According to MACE-MPA-0 (machine-learned potential), tetragonal CrFe5Al4 [P4/mmm, No. 123] has an elastic constant C44 of 133.5 GPa, a Poisson's ratio (Hill average) of 0.226, a longitudinal speed of sound in a polycrystal of 6.519 km/s, a transverse speed of sound in a polycrystal of 3.878 km/s and an elastic Debye temperature of 564.5 K.
According to MACE-MPA-0+D3(BJ) (machine-learned potential), BaLaPSe [R3m] has an elastic constant C44 of 40.87 GPa, a Poisson's ratio (Hill average) of 0.259, a longitudinal speed of sound in a polycrystal of 4.412 km/s, a transverse speed of sound in a polycrystal of 2.517 km/s and an elastic Debye temperature of 264.4 K.
According to MACE-MPA-0 (machine-learned potential), tetragonal FeCo2Ge [P4/mmm, No. 123] has an elastic constant C44 of 134.2 GPa, a Poisson's ratio (Hill average) of 0.336, a longitudinal speed of sound in a polycrystal of 5.886 km/s, a transverse speed of sound in a polycrystal of 2.929 km/s and an elastic Debye temperature of 430.5 K.
According to SevenNet-l3i5 (machine-learned potential), Nb5MoRu4 [P4/mmm] has an elastic constant C44 of 48.08 GPa and a Poisson's ratio (Hill average) of 0.453.
At the LDA level, CsCl-type CaHg [Pm-3m, No. 221] shows an elastic constant C44 of 34.78 GPa, a Poisson's ratio (Hill average) of 0.279, a longitudinal speed of sound in a polycrystal of 3.193 km/s, a transverse speed of sound in a polycrystal of 1.768 km/s and an elastic Debye temperature of 202.1 K.
At the PET-OMat-S (machine-learned potential) level, rhombohedral Zr2NbB6 [R-3m, No. 166] shows an elastic constant C44 of 247.8 GPa, a Poisson's ratio (Hill average) of 0.155, a longitudinal speed of sound in a polycrystal of 9.266 km/s, a transverse speed of sound in a polycrystal of 5.919 km/s and an elastic Debye temperature of 900.3 K.
According to vdW-DF3-opt2, Hg2CdSeTe2 [P3m1] has an elastic constant C44 of 10.46 GPa, a Poisson's ratio (Hill average) of 0.367, a longitudinal speed of sound in a polycrystal of 2.847 km/s, a transverse speed of sound in a polycrystal of 1.305 km/s and an elastic Debye temperature of 135.6 K.
According to MACE-MPA-0 (machine-learned potential), Sc3AlSe3S3 [R3] has an elastic constant C44 of 38.48 GPa, a Poisson's ratio (Hill average) of 0.297, a longitudinal speed of sound in a polycrystal of 5.591 km/s, a transverse speed of sound in a polycrystal of 3.004 km/s and an elastic Debye temperature of 357.1 K.
At the PET-MAD-S 1.6 (machine-learned potential) level, tetragonal Cs2SH2Br4 [I4/mmm, No. 139] shows an elastic constant C44 of 4.90 GPa, a Poisson's ratio (Hill average) of 0.269, a longitudinal speed of sound in a polycrystal of 2.136 km/s, a transverse speed of sound in a polycrystal of 1.202 km/s and an elastic Debye temperature of 124.5 K.
According to MACE-MPA-0 (machine-learned potential), In7PAs6 [R3m] has an elastic constant C44 of 18.56 GPa, a Poisson's ratio (Hill average) of 0.327, a Vickers hardness (empirical estimate) of 3.248 GPa, a longitudinal speed of sound in a polycrystal of 4.004 km/s, a transverse speed of sound in a polycrystal of 2.032 km/s and an elastic Debye temperature of 220.1 K.
According to PET-MAD-S 1.6+D3(BJ) (machine-learned potential), KCdInCl6 [P312] (on the lattice of RbCdInCl6) has an elastic constant C44 of 6.36 GPa, a Poisson's ratio (Hill average) of 0.286, a longitudinal speed of sound in a polycrystal of 2.802 km/s, a transverse speed of sound in a polycrystal of 1.535 km/s and an elastic Debye temperature of 162.8 K.
At the PBEsol level, tetragonal MgSc2SiN4 [I-42m, No. 121] (in the unit cell of MgGa2SiN4) shows an elastic constant C44 of 53.88 GPa.